Simulation summary

Compound & Space group & System & Functional & Volume [Å³ per atom] \\
\hline
Ge$_{2}$Se$_{3}$Sn & P$\bar{3}$m1, No. 164 & - & MACE-MPA-0 (machine-learned potential) & 24 \\
CoAl (cobalt aluminide) & P2$_{1}$3, No. 198 & - & PBE & 12 \\
Ag3Cu3Sn2 & Pm & -3% biaxial strain in the (001) plane & MACE-MPA-0 (machine-learned potential) & 17 \\
PbSn & R$\bar{3}$m, No. 166 & (10$\bar{1}$0) biaxial strain, ε = -3% & PBEsol & 28 \\